Relaxed structures from a DFT study of interstitial O near the interface of SiO2 on the polar faces of 4H-SiC

They can include metastable forms and reference structures, such as a clean host or a free molecule. Learned potentials proposed many of the starting structures, and made any amorphous part.

A periodic cell (C91H8O64Si120, charge -1, net moment 1 μB), relaxed in r2SCAN:
283
Lattice="11.0972 0 0 -0.4268 11.089 0 -0.8096 0.6209 25.9901" pbc="T T T"
Si 0.575 3.643 0.433
C 1.907 2.331 0.516
C 4.036 4.633 0.54
C 4.917 1.613 0.637
C 9.919 3.006 0.607
C 10.833 0.089 0.73
C 7.904 0.999 0.743
C 6.145 6.847 0.719
C 3.118 7.56 0.676
C 8.259 9.011 0.7
C 2.298 10.53 0.731
C 7.013 3.88 0.799
C 9.21 6.027 0.798
C 0.185 8.222 0.823
C 5.269 9.786 0.775
Si 3.589 2.888 1.203
Si 1.446 0.667 1.324
Si 5.727 5.121 1.326
Si 7.863 7.299 1.346
Si 7.001 10.297 1.277
Si 9.611 1.362 1.436
Si 6.57 2.165 1.365
Si 8.746 4.291 1.36
Si 2.757 5.81 1.365
Si 4.852 8.062 1.353
Si 1.882 8.801 1.363
Si 9.976 9.473 1.375
Si 4.008 11.03 1.355
Si -0.22 6.53 1.54
C 0.984 5.044 1.558
O 0.507 2.943 2.775
C 0.812 4.319 2.983
C 3.586 2.934 3.143
C 1.484 0.613 3.22
C 6.591 2.177 3.246
C 8.787 4.376 3.245
C 5.751 5.134 3.221
C 7.882 7.339 3.236
C 4.909 8.123 3.233
C 1.923 8.828 3.247
C 7.018 10.321 3.19
C 4.029 11.066 3.237
C 9.55 1.373 3.284
C 2.898 5.983 3.253
C 9.985 9.569 3.254
C -0.249 6.746 3.37
Si 3.162 1.206 3.839
Si 5.303 3.409 3.841
Si 6.602 8.599 3.842
Si 6.167 0.45 3.86
Si 0.171 1.743 3.854
Si 8.317 2.657 3.878
Si 2.465 4.29 3.857
Si 10.438 5.033 3.905
Si 7.466 5.609 3.852
Si 4.54 6.419 3.893
Si 1.526 7.135 3.905
Si 9.556 7.895 3.922
Si 3.62 9.34 3.873
Si 0.622 10.019 3.874
Si 8.701 10.769 3.881
C 0.21 1.928 5.725
C 5.319 3.404 5.747
C 2.365 4.159 5.743
C 6.603 8.591 5.747
C 6.177 0.44 5.756
C 3.187 1.197 5.751
C 8.31 2.658 5.764
C 10.46 4.885 5.769
C 7.463 5.616 5.751
C 4.495 6.38 5.78
C 1.51 7.105 5.789
C 9.58 7.851 5.801
C 3.619 9.327 5.773
C 0.627 10.049 5.774
C 8.727 10.784 5.77
Si 0.655 3.655 6.348
Si 1.484 0.694 6.389
Si 9.592 1.421 6.372
Si 6.596 2.162 6.374
Si 3.623 2.916 6.392
Si 8.745 4.385 6.375
Si 5.751 5.133 6.38
Si 2.789 5.878 6.407
Si -0.209 6.619 6.389
Si 7.871 7.354 6.381
Si 4.905 8.102 6.399
Si 1.918 8.832 6.408
Si 10.014 9.57 6.412
Si 7.025 10.305 6.399
Si 4.043 11.054 6.391
C 0.655 3.654 8.246
C 1.487 0.704 8.288
C 9.592 1.424 8.253
C 6.594 2.156 8.264
C 3.624 2.914 8.293
C 8.745 4.385 8.255
C 5.745 5.135 8.265
C 2.774 5.873 8.303
C -0.204 6.612 8.264
C 7.869 7.359 8.258
C 4.898 8.098 8.293
C 1.917 8.833 8.298
C 10.02 9.568 8.297
C 7.025 10.311 8.297
C 4.045 11.052 8.293
Si 9.172 6.141 8.839
Si 7.888 0.95 8.919
Si 4.893 1.681 8.944
Si 1.921 2.429 8.924
Si 10.052 3.137 8.853
Si 7.009 3.883 8.85
Si 4.048 4.635 8.927
Si 1.063 5.374 8.916
Si 6.174 6.858 8.906
Si 3.197 7.6 8.936
Si 0.208 8.333 8.915
Si 8.307 9.075 8.914
Si 5.319 9.818 8.936
Si 2.341 10.56 8.922
Si -0.653 11.299 8.908
C 10.063 3.123 10.72
C 6.998 3.874 10.705
C 9.171 6.144 10.692
C 7.891 0.95 10.837
C 1.917 2.438 10.837
C 4.049 4.636 10.839
C 1.062 5.369 10.832
C 6.175 6.856 10.806
C 3.202 7.597 10.842
C 0.203 8.325 10.807
C 8.305 9.073 10.812
C 5.319 9.814 10.843
C 2.334 10.554 10.815
C -0.657 11.304 10.809
C 4.892 1.678 10.877
Si 8.745 4.38 11.121
Si 1.482 0.704 11.422
Si 5.783 5.116 11.406
Si -0.248 6.588 11.41
Si 7.893 7.325 11.405
Si 1.906 8.828 11.434
Si 10.023 9.571 11.409
Si 9.599 1.454 11.464
Si 6.617 2.189 11.463
Si 3.612 2.924 11.508
Si 0.614 3.647 11.467
Si 2.774 5.87 11.467
Si 4.911 8.088 11.48
Si 7.032 10.307 11.453
Si 4.028 11.027 11.489
C 8.751 4.358 12.847
C 1.486 0.698 13.285
C 5.827 5.099 13.29
C -0.274 6.555 13.315
C 7.912 7.292 13.304
C 1.888 8.818 13.312
C 10.026 9.582 13.283
C 7.033 10.299 13.346
C 6.631 2.194 13.403
C 0.576 3.646 13.429
C 2.794 5.879 13.379
C 4.93 8.075 13.428
C 4.027 11.001 13.414
C 9.596 1.473 13.451
C 3.594 2.939 13.477
Si 7.647 5.459 13.819
Si 8.366 2.898 13.905
Si 10.208 4.815 13.874
Si 4.566 6.317 13.941
Si 1.43 7.093 13.912
Si 9.608 7.836 13.861
Si 0.627 10.065 13.902
Si 6.177 0.443 13.972
Si 3.172 1.166 13.98
Si 0.236 1.894 14.012
Si 5.358 3.43 13.976
Si 6.674 8.546 13.982
Si 3.567 9.237 14.046
Si 8.74 10.799 13.951
Si 2.261 4.212 14.053
C 8.73 4.428 15.172
H 1.268 7.164 15.36
O 9.554 7.966 15.496
O 6.054 0.42 15.589
O 2.965 1.04 15.618
O 5.518 3.635 15.614
O 4.802 6.179 15.576
O 7.001 8.579 15.62
O 0.679 10.224 15.552
O 8.744 10.536 15.588
O 0.44 1.674 15.68
O 2.019 4.483 15.676
O 3.339 8.961 15.67
Si 8.501 9.022 16.149
Si 1.539 0.554 16.243
H 8.709 4.469 16.258
Si 5.202 4.927 16.537
Si 6.233 0.724 17.146
H 10.412 1.739 17.091
Si 2.418 5.139 17.107
O 2.45 6.755 17.105
Si 3.092 8.248 17.119
O 7.455 1.766 17.303
O 3.9 4.586 17.435
O 6.296 5.286 17.668
O 8.771 8.952 17.719
O 4.9 1.421 17.761
O 4.556 8.164 17.791
O 1.217 11.492 17.848
O 10.021 1.497 17.944
O 6.107 10.384 17.864
O 2.106 9.1 18.081
O 1.517 4.581 18.329
Si 8.61 2.114 18.377
O 8.722 3.736 18.519
Si 5.597 9.05 18.636
O 8.96 6.449 18.677
Si 8.408 7.957 18.936
Si 1.483 10.312 18.958
O 6.795 8.046 19.05
Si 4.584 2.196 19.152
O 3.025 2.595 19.264
Si 5.907 5.022 19.262
O 5.527 3.46 19.405
Si 8.721 5.047 19.472
Si 1.908 3.688 19.638
O 0.088 9.971 19.693
O 8.16 1.383 19.753
H 4.854 5.905 19.752
O 4.863 9.546 19.973
O 0.555 2.95 20.137
O 7.255 5.214 20.142
O 2.516 10.666 20.175
O 4.982 1.151 20.311
O 9.073 8.525 20.28
O 9.836 4.827 20.613
Si 4.067 10.749 20.676
Si -0.993 9.629 20.849
O 2.449 4.632 20.87
Si -0.489 3.542 21.239
Si 8.674 1.109 21.258
O 9.251 10.924 21.314
O 9.545 2.42 21.663
O 1.016 6.638 21.769
O -0.255 8.948 22.125
O 7.355 0.892 22.189
Si 1.65 5.197 22.176
O 4.521 10.627 22.224
O 0.438 4.124 22.445
Si 0.124 7.529 22.79
O 9.873 6.677 23.139
Si 5.623 11.502 23.054
O 2.516 5.477 23.511
O 5.222 1.589 23.75
O 8.457 4.382 23.963
O 1.034 7.733 24.13
O 9.542 1.962 24.249
O 4.034 3.668 24.25
O 2.696 1.438 24.308
Si 9.431 5.677 24.332
O 5.057 5.951 24.333
O 3.858 8.106 24.311
O 6.638 8.208 24.302
O 2.22 9.963 24.298
O 8.7 10.311 24.327
O 6.148 10.627 24.292
O -0.037 11.325 24.295
Si 3.645 5.156 24.64
Si 4.088 2.158 24.738
Si 2.342 8.437 24.811
Si 7.293 9.638 24.843
Si 8.534 3.052 24.937
Si 5.275 7.478 24.85
Si 1.466 11.249 24.879
Si 9.576 11.613 24.86
O -0.304 5.042 24.956
O 7.229 2.077 25.307
O 8.646 6.694 25.345
H 1.319 2.711 25.458
H 6.22 4.503 25.695
H -0.646 8.792 25.719
H 4.428 10.414 25.671

A periodic cell (C91H8O64Si120, charge -1, net moment 1 μB), relaxed in r2SCAN:
283
Lattice="11.0972 0 0 -0.4268 11.089 0 -0.8096 0.6209 25.9901" pbc="T T T"
C 4.097 4.627 0.265
Si 0.574 3.731 0.528
C 3.17 7.737 0.465
C 4.924 1.677 0.623
C 1.885 2.409 0.599
C 10.832 0.158 0.748
C 9.917 3.072 0.672
Si 2.793 5.914 0.733
C 6.14 6.888 0.677
C 8.269 9.056 0.715
C 2.303 10.609 0.708
C 7.911 1.052 0.772
C 7.006 3.934 0.812
C 9.221 6.069 0.801
C 0.166 8.326 0.808
C 5.288 9.842 0.789
C 1.067 5.424 0.969
Si 3.592 2.967 1.164
Si 1.44 0.735 1.343
Si 5.686 5.167 1.29
Si 7.859 7.33 1.33
Si 4.849 8.101 1.319
Si 1.887 8.855 1.293
Si 7.012 10.343 1.292
Si 4.018 11.084 1.342
Si 6.57 2.215 1.377
Si 8.731 4.344 1.396
Si 9.976 9.543 1.381
Si 9.619 1.423 1.469
Si -0.203 6.62 1.478
O 3.354 5.872 2.257
C 3.6 2.969 3.136
C 1.461 0.722 3.231
C 5.725 5.155 3.227
C 7.869 7.346 3.229
C 4.862 8.097 3.23
C 1.906 8.839 3.209
C 7.023 10.343 3.206
C 4.021 11.077 3.231
C 9.589 1.436 3.311
C 6.573 2.193 3.26
C 0.618 3.668 3.316
C 8.74 4.389 3.27
C -0.243 6.633 3.335
C 9.992 9.568 3.263
C 2.767 5.885 3.55
Si 3.174 1.236 3.832
Si 6.582 8.602 3.836
Si 6.157 0.467 3.863
Si 0.207 1.984 3.88
Si 8.293 2.674 3.891
Si 5.288 3.437 3.853
Si 2.279 4.117 3.913
Si 10.47 4.865 3.891
Si 7.443 5.617 3.861
Si 1.457 7.146 3.933
Si 9.566 7.848 3.901
Si 3.6 9.341 3.865
Si 0.619 10.079 3.858
Si 8.722 10.802 3.892
Si 4.499 6.391 3.98
C 6.592 8.601 5.749
C 6.164 0.451 5.763
C 3.183 1.211 5.756
C 0.193 1.924 5.794
C 8.295 2.667 5.781
C 5.305 3.421 5.769
C 2.346 4.141 5.823
C 10.438 4.893 5.8
C 7.45 5.628 5.766
C 1.483 7.119 5.816
C 9.576 7.85 5.79
C 3.607 9.334 5.775
C 0.625 10.066 5.77
C 8.722 10.795 5.782
C 4.504 6.394 5.854
Si 1.475 0.709 6.397
Si 9.582 1.432 6.389
Si 6.583 2.174 6.385
Si 3.612 2.921 6.42
Si 0.63 3.656 6.398
Si 8.735 4.396 6.388
Si 5.751 5.14 6.412
Si 2.775 5.875 6.424
Si -0.229 6.612 6.401
Si 7.863 7.36 6.378
Si 4.898 8.116 6.419
Si 1.905 8.84 6.414
Si 10.01 9.572 6.4
Si 7.016 10.315 6.398
Si 4.031 11.062 6.393
C 1.481 0.702 8.303
C 9.577 1.422 8.273
C 6.583 2.155 8.279
C 3.619 2.909 8.322
C 0.637 3.655 8.289
C 8.729 4.383 8.277
C 5.737 5.133 8.293
C 2.76 5.874 8.324
C -0.219 6.613 8.281
C 7.861 7.361 8.261
C 4.891 8.107 8.311
C 1.907 8.835 8.307
C 10.013 9.569 8.295
C 7.016 10.311 8.301
C 4.035 11.053 8.303
Si 7.877 0.947 8.928
Si 1.908 2.43 8.942
Si 10.038 3.134 8.873
Si 6.998 3.88 8.87
Si 4.036 4.635 8.946
Si 1.049 5.373 8.934
Si 9.159 6.14 8.852
Si 6.166 6.861 8.917
Si 3.189 7.601 8.943
Si 0.197 8.333 8.92
Si 8.298 9.076 8.915
Si 5.311 9.822 8.945
Si 2.331 10.558 8.932
Si -0.662 11.298 8.919
Si 4.887 1.679 8.96
C 10.049 3.116 10.74
C 6.987 3.866 10.724
C 9.159 6.14 10.705
C 7.88 0.944 10.849
C 1.05 5.366 10.848
C 6.167 6.853 10.817
C 0.193 8.321 10.815
C 8.297 9.068 10.817
C 2.327 10.551 10.826
C -0.666 11.299 10.82
C 4.885 1.672 10.893
C 1.908 2.432 10.855
C 4.04 4.632 10.856
C 3.193 7.595 10.85
C 5.312 9.812 10.853
Si 8.733 4.375 11.134
Si 1.472 0.699 11.432
Si 5.773 5.113 11.418
Si -0.258 6.584 11.419
Si 7.883 7.322 11.413
Si 1.896 8.825 11.44
Si 10.013 9.567 11.418
Si 9.588 1.447 11.476
Si 6.609 2.183 11.478
Si 3.603 2.92 11.519
Si 0.602 3.642 11.477
Si 2.764 5.868 11.476
Si 4.902 8.085 11.487
Si 7.024 10.301 11.461
Si 4.021 11.022 11.499
C 8.74 4.356 12.86
C 1.476 0.694 13.294
C 5.817 5.096 13.303
C -0.284 6.551 13.324
C 7.902 7.288 13.312
C 1.877 8.815 13.316
C 10.015 9.577 13.292
C 6.621 2.189 13.417
C 0.565 3.641 13.434
C 2.785 5.878 13.383
C 4.92 8.072 13.434
C 7.025 10.293 13.352
C 4.016 10.996 13.421
C 9.585 1.468 13.466
C 3.585 2.933 13.484
Si 7.638 5.456 13.831
Si 8.357 2.895 13.916
Si 10.198 4.811 13.882
Si 4.555 6.314 13.949
Si 1.421 7.09 13.918
Si 9.598 7.832 13.872
Si 0.617 10.06 13.909
Si 6.168 0.435 13.977
Si 3.163 1.161 13.99
Si 0.228 1.89 14.022
Si 5.347 3.425 13.99
Si 2.252 4.207 14.047
Si 6.663 8.541 13.988
Si 8.73 10.792 13.963
Si 3.556 9.232 14.051
C 8.722 4.426 15.184
H 1.256 7.167 15.364
O 9.545 7.958 15.505
O 6.045 0.395 15.591
O 2.959 1.034 15.626
O 5.499 3.628 15.627
O 4.788 6.173 15.583
O 6.99 8.567 15.624
O 0.669 10.218 15.558
O 8.732 10.525 15.599
O 0.435 1.669 15.688
O 2.009 4.478 15.662
O 3.322 8.952 15.67
Si 8.488 9.011 16.16
Si 1.533 0.546 16.251
H 8.703 4.466 16.27
Si 5.182 4.922 16.548
Si 6.238 0.69 17.147
H 10.406 1.715 17.095
Si 2.394 5.13 17.095
O 2.421 6.745 17.106
Si 3.082 8.231 17.117
O 7.452 1.741 17.295
O 3.875 4.588 17.441
O 6.277 5.271 17.68
O 8.756 8.928 17.728
O 4.902 1.37 17.77
O 4.556 8.128 17.762
O 6.126 10.346 17.849
O 10.011 1.464 17.943
O 1.212 11.477 17.852
O 2.111 9.089 18.086
O 1.466 4.536 18.274
Si 8.604 2.09 18.374
O 8.716 3.711 18.504
Si 5.589 9.017 18.613
O 8.942 6.418 18.675
Si 8.391 7.925 18.939
Si 1.47 10.293 18.96
Si 4.561 2.162 19.144
O 6.778 8.013 19.053
O 2.997 2.547 19.197
Si 5.891 4.993 19.272
O 5.495 3.433 19.395
Si 8.71 5.014 19.469
Si 1.878 3.637 19.572
O 0.06 9.949 19.66
O 8.147 1.37 19.752
H 4.848 5.881 19.774
O 4.822 9.528 19.92
O 0.531 2.903 20.092
O 7.245 5.168 20.144
O 2.486 10.636 20.195
O 4.938 1.134 20.326
O 9.058 8.489 20.281
O 9.827 4.79 20.605
Si 4.049 10.717 20.668
O 2.449 4.597 20.769
Si 10.09 9.604 20.829
Si -0.486 3.503 21.217
Si 8.666 1.086 21.255
O 9.23 10.891 21.298
O 9.554 2.384 21.663
O 1.038 6.603 21.712
Si 1.68 5.157 22.09
O -0.239 8.929 22.084
O 7.345 0.875 22.183
O 4.561 10.55 22.191
O 0.476 4.088 22.388
Si 0.193 7.524 22.747
Si 5.628 11.44 23.045
O 9.97 6.673 23.184
O 2.622 5.393 23.373
O 5.165 1.438 23.785
O 8.392 4.422 23.982
O 1.206 7.826 23.989
O 4.343 3.672 24.109
O 5.123 6.061 24.186
O 3.981 8.287 24.2
O 2.269 10.18 24.155
O 2.644 1.656 24.332
O 9.523 2.021 24.272
Si 9.461 5.652 24.338
O 6.749 8.22 24.315
O 8.743 10.361 24.346
O 6.187 10.607 24.291
O -0.035 11.429 24.288
Si 3.804 5.126 24.461
Si 2.458 8.655 24.644
Si 4.128 2.214 24.72
Si 5.327 7.552 24.79
Si 1.476 11.4 24.846
Si 10.009 0.596 24.878
O -0.344 4.833 24.881
Si 7.352 9.663 24.859
Si 8.531 3.115 24.974
O 7.221 2.136 25.337
O 8.703 6.687 25.357
H 1.22 2.829 25.518
H 6.227 4.536 25.707
H -0.691 8.867 25.705
H 4.465 10.469 25.685

A periodic cell (C91H8O64Si120, charge -2), relaxed in r2SCAN:
283
Lattice="11.0972 0 0 -0.4268 11.089 0 -0.8096 0.6209 25.9901" pbc="T T T"
C 4.1 4.637 0.29
Si 0.598 3.784 0.473
C 3.18 7.756 0.469
C 4.93 1.683 0.63
C 1.885 2.422 0.599
C 9.931 3.088 0.674
Si 2.752 5.921 0.746
C 6.145 6.896 0.687
C 8.274 9.064 0.725
C 2.305 10.624 0.717
C 10.834 0.168 0.757
C 7.92 1.062 0.783
C 7.014 3.941 0.821
C 9.234 6.072 0.807
C 0.172 8.337 0.819
C 5.297 9.853 0.798
C 1.085 5.453 0.899
Si 3.588 2.979 1.165
Si 1.44 0.754 1.349
Si 5.688 5.17 1.293
Si 7.872 7.329 1.333
Si 4.847 8.111 1.323
Si 1.892 8.859 1.293
Si 7.02 10.352 1.3
Si 4.021 11.091 1.347
Si 6.576 2.223 1.382
Si 8.745 4.351 1.402
Si 9.986 9.546 1.388
Si 9.631 1.444 1.475
Si -0.148 6.592 1.452
O 3.406 5.969 2.27
C 3.598 2.969 3.137
C 1.458 0.721 3.242
C 5.73 5.153 3.232
C 7.867 7.348 3.235
C 4.867 8.108 3.238
C 1.906 8.838 3.214
C 7.024 10.344 3.215
C 4.02 11.079 3.239
C 9.586 1.433 3.322
C 6.572 2.194 3.268
C 8.738 4.388 3.281
C -0.254 6.628 3.333
C 9.991 9.568 3.272
C 0.599 3.64 3.374
C 2.756 5.881 3.54
Si 3.169 1.238 3.832
Si 6.582 8.603 3.838
Si 6.156 0.468 3.865
Si 0.201 1.979 3.903
Si 8.294 2.675 3.895
Si 5.285 3.439 3.851
Si 2.26 4.114 3.887
Si 10.473 4.859 3.893
Si 7.444 5.616 3.862
Si 4.486 6.388 3.949
Si 1.444 7.135 3.919
Si 9.569 7.84 3.897
Si 3.598 9.34 3.865
Si 0.62 10.075 3.859
Si 8.722 10.802 3.894
C 6.162 0.451 5.769
C 3.178 1.212 5.763
C 0.187 1.907 5.819
C 8.294 2.665 5.791
C 5.304 3.42 5.772
C 2.347 4.144 5.818
C 10.429 4.896 5.812
C 7.447 5.628 5.772
C 4.503 6.394 5.844
C 1.477 7.117 5.815
C 9.573 7.851 5.796
C 6.591 8.601 5.755
C 3.604 9.334 5.779
C 0.623 10.062 5.776
C 8.718 10.793 5.79
Si 1.471 0.703 6.403
Si 9.58 1.427 6.396
Si 6.581 2.175 6.384
Si 3.607 2.925 6.414
Si 0.628 3.653 6.38
Si 8.733 4.397 6.388
Si 5.746 5.143 6.404
Si 2.774 5.875 6.411
Si -0.233 6.611 6.399
Si 7.862 7.361 6.376
Si 4.895 8.112 6.412
Si 1.901 8.835 6.409
Si 10.007 9.57 6.399
Si 7.014 10.313 6.398
Si 4.027 11.062 6.391
C 1.48 0.698 8.313
C 9.572 1.42 8.284
C 6.579 2.154 8.284
C 3.616 2.908 8.324
C 0.635 3.653 8.287
C 8.725 4.382 8.284
C 5.734 5.132 8.294
C 2.758 5.874 8.322
C -0.221 6.613 8.287
C 7.858 7.36 8.266
C 4.888 8.106 8.312
C 1.905 8.833 8.311
C 10.011 9.568 8.3
C 7.013 10.31 8.306
C 4.032 11.052 8.307
Si 7.873 0.946 8.93
Si 1.905 2.43 8.938
Si 10.036 3.134 8.871
Si 6.994 3.88 8.869
Si 4.032 4.635 8.941
Si 1.047 5.371 8.927
Si 9.157 6.138 8.851
Si 6.162 6.859 8.913
Si 3.186 7.598 8.939
Si 0.195 8.331 8.919
Si 8.296 9.075 8.914
Si 5.308 9.819 8.943
Si 2.33 10.556 8.933
Si -0.665 11.297 8.92
Si 4.883 1.678 8.957
C 10.047 3.115 10.743
C 6.984 3.865 10.727
C 9.156 6.139 10.708
C 1.048 5.364 10.849
C 6.164 6.852 10.819
C 0.19 8.32 10.819
C 8.295 9.067 10.821
C 2.325 10.549 10.831
C -0.669 11.297 10.826
C 7.877 0.943 10.854
C 4.882 1.671 10.897
C 1.905 2.431 10.858
C 4.037 4.631 10.857
C 3.191 7.594 10.852
C 5.309 9.811 10.856
Si 8.73 4.374 11.132
Si 1.47 0.698 11.432
Si 5.769 5.112 11.416
Si -0.26 6.583 11.416
Si 7.88 7.321 11.411
Si 1.894 8.823 11.439
Si 10.011 9.566 11.418
Si 9.586 1.446 11.475
Si 6.605 2.182 11.477
Si 3.6 2.919 11.517
Si 0.6 3.642 11.475
Si 2.762 5.867 11.473
Si 4.899 8.084 11.484
Si 7.022 10.3 11.46
Si 4.019 11.021 11.498
C 8.737 4.354 12.86
C 1.474 0.693 13.297
C 5.815 5.095 13.304
C -0.286 6.55 13.325
C 7.9 7.287 13.313
C 1.875 8.813 13.319
C 10.013 9.575 13.295
C 6.619 2.188 13.42
C 0.563 3.64 13.437
C 2.782 5.877 13.384
C 4.917 8.071 13.435
C 7.023 10.291 13.354
C 4.014 10.996 13.423
C 9.582 1.467 13.47
C 3.583 2.932 13.487
Si 7.636 5.455 13.83
Si 8.355 2.894 13.917
Si 10.196 4.809 13.881
Si 4.552 6.313 13.948
Si 1.418 7.089 13.917
Si 9.596 7.83 13.871
Si 0.615 10.059 13.909
Si 6.167 0.433 13.977
Si 3.16 1.16 13.99
Si 0.226 1.889 14.023
Si 5.345 3.424 13.989
Si 2.25 4.206 14.046
Si 6.66 8.54 13.987
Si 8.727 10.791 13.963
Si 3.554 9.232 14.05
C 8.719 4.426 15.184
H 1.253 7.165 15.364
O 9.542 7.954 15.505
O 6.047 0.391 15.592
O 2.957 1.032 15.628
O 5.497 3.629 15.628
O 4.788 6.175 15.583
O 6.987 8.564 15.625
O 0.666 10.217 15.561
O 8.729 10.522 15.6
O 0.435 1.668 15.69
O 2.011 4.478 15.663
O 3.321 8.957 15.672
Si 8.485 9.007 16.158
Si 1.531 0.545 16.253
H 8.7 4.466 16.27
Si 5.183 4.924 16.547
Si 6.237 0.688 17.147
H 10.402 1.714 17.093
Si 2.395 5.133 17.094
O 2.422 6.748 17.104
Si 3.082 8.234 17.117
O 7.45 1.739 17.298
O 3.877 4.594 17.441
O 6.279 5.272 17.678
O 8.752 8.922 17.726
O 4.9 1.368 17.764
O 4.556 8.129 17.762
O 10.008 1.456 17.939
O 6.125 10.345 17.852
O 1.211 11.474 17.854
O 2.112 9.09 18.09
O 1.468 4.544 18.274
Si 8.603 2.084 18.378
O 8.717 3.706 18.505
Si 5.587 9.017 18.618
O 8.939 6.413 18.674
Si 8.388 7.92 18.939
Si 1.468 10.292 18.966
Si 4.56 2.16 19.139
O 6.774 8.01 19.053
O 2.998 2.552 19.186
Si 5.893 4.99 19.27
O 5.5 3.429 19.385
Si 8.713 5.009 19.472
Si 1.882 3.644 19.573
O 0.057 9.944 19.661
O 8.148 1.362 19.753
H 4.849 5.876 19.772
O 4.816 9.528 19.921
O 0.533 2.904 20.075
O 7.247 5.163 20.143
O 2.486 10.637 20.198
O 4.936 1.133 20.319
O 9.055 8.486 20.277
O 9.832 4.785 20.604
Si 4.05 10.719 20.676
O 2.459 4.599 20.765
Si 10.089 9.595 20.835
Si -0.476 3.497 21.214
Si 8.667 1.082 21.261
O 9.228 10.884 21.294
O 9.563 2.377 21.651
O 1.033 6.59 21.711
Si 1.689 5.154 22.097
O -0.243 8.914 22.08
O 7.342 0.877 22.179
O 4.569 10.557 22.192
O 0.498 4.068 22.371
Si 0.2 7.515 22.76
Si 5.631 11.448 23.058
O 9.979 6.667 23.199
O 2.626 5.387 23.379
O 5.164 1.451 23.779
O 8.341 4.421 23.97
O 1.239 7.848 23.959
O 4.348 3.684 24.122
O 5.111 6.075 24.195
O 3.995 8.315 24.205
O 2.274 10.198 24.161
O 2.65 1.667 24.334
O 9.501 2.014 24.266
Si 9.451 5.626 24.339
O 6.75 8.231 24.321
O 6.196 10.619 24.297
O -0.033 11.446 24.293
O 8.749 10.364 24.352
Si 3.799 5.134 24.489
Si 4.132 2.225 24.731
Si 2.468 8.672 24.656
O -0.395 4.703 24.794
Si 5.329 7.563 24.805
Si 10.009 0.605 24.889
Si 7.359 9.669 24.872
Si 1.478 11.413 24.858
Si 8.533 3.128 24.978
O 7.22 2.146 25.348
O 8.677 6.653 25.354
H 1.228 2.823 25.523
H 6.239 4.541 25.716
H -0.685 8.871 25.716
H 4.471 10.48 25.694
